{"formula": "ScTi3N4", "sg": "Cmmm", "case": "(010) surface, ending in Ti2N2 over ScTiN2", "xc": "r²SCAN", "work function φ [eV]": 2.85}
{"formula": "Ru2MnSn", "sg": "Fm-3m", "case": "(100) surface, ending in 2 Ru over MnSn", "xc": "r²SCAN", "work function φ [eV]": 3.99}
{"formula": "SrSc3B4O12", "sg": "#155", "case": "(11-20) face, terminated by 4 O over 2 Sc", "xc": "r²SCAN", "work function φ [eV]": 6.56}
{"formula": "Hf2ZrAl", "sg": "P4/mmm", "case": "(001) surface, ending in ZrAl over 2 Hf", "xc": "r²SCAN", "work function φ [eV]": 3.42}
{"formula": "Co4Si", "sg": "#87", "case": "(110) face, terminated by half a plane of Si over Co", "xc": "r²SCAN", "work function φ [eV]": 4.76}
{"formula": "Ga2In2IrCa", "sg": "#51", "case": "(100) face, terminated by half a plane of Ga over In", "xc": "r²SCAN", "work function φ [eV]": 4.04}
{"formula": "IrRh4Y5", "sg": "#123", "case": "(100) face, terminated by Rh4Ir over 5 Y", "xc": "r²SCAN", "work function φ [eV]": 4.19}
{"formula": "AuScSi", "sg": "#187", "case": "(10-11) face, terminated by Au over Sc", "xc": "r²SCAN", "work function φ [eV]": 3.83}